Rh4NiCu (P3m1, no. 156) was studied in r²SCAN, where its formation energy equals 0.1 eV/atom.